Simulation summary

With MS0, we obtain for In3NAs2 (No. 156) (biaxially strained by +2% in the (10-10) plane) a cell volume per atom of 24.5 Å3/atom.